With HSE06 ΔSCF, we obtain for an Al atom (bonded to 4 O at 1.78 to 1.88 Å; 2.0 Å from the defect's centre; 4.9 Å into the amorphous Al2O3 from the interface at the Ga face (0001) of Al0.25Ga0.75N) at an O vacancy (charge 0; 3.9 Å into the amorphous Al2O3 from the interface at the N face (000-1) of Al0.25Ga0.75N) in a stack of Al2O3 on Al0.25Ga0.75N(0001) (remark: atoms' shifts narrowly missed their lab check; one small model of the interface; the glass has partly ordered; the frozen core made Al's shifts 12% off in test molecules) an Al 2p binding energy shift with respect to the same atom without the defect of -0.21 eV.
Calculations on the electron-induced dipolar dissociation of gaseous WF4Cl2 into Cl⁻ and WF4Cl⁺ with r2SCAN-D4//ωB97X-D3(BJ) (remark: not checked against measurements) yield a thermodynamic threshold energy at 0 K of 8.28 eV.